First-principles data

Q: What does PBEsol give for monoclinic ordered In0.5Al0.25Ga0.25Sb0.75As0.25 (space group #8)?
A: The bulk modulus is 50 GPa.

Task: estimate the PBEsol result for monoclinic ordered Hg0.75Zn0.25Se0.5Te0.25S0.25 (space group #6) (biaxially strained by -2% in the (001) plane) (remark: doubtful).
Answer: longest distance from Te to its first shell of neighbours 2.750 Å

Q: What does rigid-ion Morse (force field) give for tetragonal ordered Ba0.5Sr0.5TiO3 (space group #99) (biaxially strained by +1.5% in the (001) plane) (remark: doubtful)?
A: The volume is 12.6 Å³/atom.

Task: estimate the PET-OMAD-S (machine-learned potential) result for hexagonal BaAlSi (space group #187) (biaxially strained by -0.5% in the (0001) plane).
Answer: volume 26.7 Å³/atom

Q: What does PBE+D3(BJ) give for hexagonal TaWS2Se2 (space group #187) (uniaxially strained by +0.8% along [11-20])?
A: The calculated band gap is 0.00 eV.

Q: What does PBEsol give for trigonal ordered CuIn0.5Al0.5O2 (space group #164)?
A: The volume is 11.7 Å³/atom.

Q: What does LDA give for Cd5ZnS5Se (space group P2) (-1.5% uniaxial strain along [001])?
A: The hole mass (harmonic mean over directions) is 0.260 m_e.

Q: What does PBEsol give for tetragonal W4N3 (space group #139)?
A: The volume is 11.0 Å³/atom.

Q: What does PET-OMat-S (machine-learned potential) give for rhombohedral ordered In0.8Ga0.2As0.4Sb0.6 (space group #160) (biaxially strained by +2% in the (001) plane)?
A: The energy relative to the unstrained cell is 7.028 meV/atom and the mean in-plane stress, positive in tension is 1.669 GPa.

Task: estimate the PBE result for galena (lead monosulfide) (biaxially strained by +1.5% in the (001) plane, cell otherwise fixed).
Answer: energy relative to the unstrained cell 4.726 meV/atom and mean in-plane stress, positive in tension 1.922 GPa

Task: estimate the r2SCAN result for orthorhombic Ru7Ni3 (space group #38) (biaxially strained by +1.6% in the (100) plane).
Answer: density of states within about 0.2 eV of the Fermi level 1.102 states/eV per atom, energy relative to the unstrained cell 11.34 meV/atom and mean in-plane stress, positive in tension 8.738 GPa

Q: What does LDA give for Ba3Sn2As4 (space group P21/c)?
A: The mean electron effective mass is 0.54 m_e.

Task: estimate the rSCAN result for rhombohedral Ti4C3N (space group #166) (biaxially strained by +1.5% in the (0001) plane, cell otherwise fixed).
Answer: density of states within about 0.2 eV of the Fermi level 0.193 states/eV per atom

Task: estimate the r2SCAN result for tetragonal Ca2ZnO2Cl2 (space group #139) (pressure: 5 GPa).
Answer: hole mass (harmonic mean over directions) 0.705 m_e

Q: What does LDA give for YIr2Si2 (space group I4/mmm)?
A: The lowest optical phonon at the zone centre (negative if imaginary) is 111.4 cm⁻¹.

Q: What does PBE give for orthorhombic FeCoB2 (space group #38) (uniaxially strained by +2% along [100])?
A: The density of states within about 0.2 eV of the Fermi level is 0.650 states/eV per atom, the mean Fermi velocity is 1.929 10⁵ m/s, the spin polarisation near the Fermi level is -23.98 %, the largest spin moment on one atom is 0.886 μB, the energy relative to the unstrained cell is 2.402 meV/atom and the uniaxial stress, positive in tension is 4.618 GPa.

Task: estimate the LDA result for rhombohedral HgIn (space group #166).
Answer: density of states within about 0.2 eV of the Fermi level 0.400 states/eV per atom and mean Fermi velocity 12.76 10⁵ m/s

Q: What does PBE give for Zr3AlN (space group Cmcm)?
A: The density of states within about 0.2 eV of the Fermi level is 0.603 states/eV per atom.

Q: What does PET-OMAD-S (machine-learned potential) give for monoclinic Hf3Zr2TiN6 (space group #12) (uniaxially strained by +3.6% along [001])?
A: The volume is 11.4 Å³/atom.

Task: estimate the LDA result for trigonal ZrW2N3 (space group #164).
Answer: density of states within about 0.2 eV of the Fermi level 0.432 states/eV per atom

Q: What does PBE give for rhombohedral TaNbCN (space group #160)?
A: The volume is 11.1 Å³/atom.

Q: What does LDA give for AuCu3-type YSn3 (space group #221) (uniaxially strained by -1.2% along [111]) (remark: doubtful)?
A: The density of states within about 0.2 eV of the Fermi level is 0.490 states/eV per atom.

Task: estimate the SevenNet-l3i5 (machine-learned potential) result for Sc3Ga2AlN6 (space group Cm) (+1.6% biaxial strain in the (100) plane).
Answer: energy relative to the unstrained cell 6.126 meV/atom and mean in-plane stress, positive in tension 4.806 GPa

Task: estimate the PBEsol result for hexagonal Pd3Ir3GeSi2 (space group #174).
Answer: density of states within about 0.2 eV of the Fermi level 0.670 states/eV per atom

Q: What does HSE06@PBE give for TlAlF4 (space group I4/mcm) (+1.5% biaxial strain in the (110) plane, other dimensions held)?
A: The calculated band gap is 5.30 eV.

Q: What does r²SCAN+rVV10 give for rhombohedral calcium subnitride (space group #166)?
A: The density of states within about 0.2 eV of the Fermi level is 0.270 states/eV per atom and the mean Fermi velocity is 5.119 10⁵ m/s.

Task: estimate the r2SCAN result for rhombohedral ordered InAlSb0.5As2.5 (space group #160).
Answer: formation energy -0.27 eV/atom

Q: What does PBE+U give for monoclinic KFe2F5 (space group #15)?
A: The lattice constant a is 9.072 Å, the lattice constant b is 10.87 Å, the lattice constant c is 6.354 Å and the β of the conventional cell is 125.7 °.

Q: What does PBEsol give for Sr2TiSnO6 (space group Fm-3m) (on the lattice of Sr2ZrSnO6)?
A: The mean distance to the nearest neighbour is 2.187 Å and the mean distance from the Ti site to its 6 nearest neighbours is 1.997 Å.

Task: estimate the SevenNet-0 (machine-learned potential) result for TiMo2NiSi4 (space group Pm) (remark: doubtful: it relaxed to a cell whose proportions differ from the given one's by over 8%).
Answer: shear modulus (Hill average) 32.33 GPa and Young's modulus (Hill average) 91.39 GPa

Q: What does PBE give for rhombohedral Mn2Pt2SnSb (space group #160)?
A: The density of states within about 0.2 eV of the Fermi level is 0.466 states/eV per atom, the spin polarisation near the Fermi level is 5.82 % and the largest spin moment on one atom is 4.303 μB.

Task: estimate the HSE06@PBE result for orthorhombic ordered Ba0.5Sr0.5CaSn (space group #31) ([001]–[100] shear strain: +1.8%) (remark: doubtful: the step to a band edge, which was taken from another method's bands, may not hold here).
Answer: calculated band gap 0.54 eV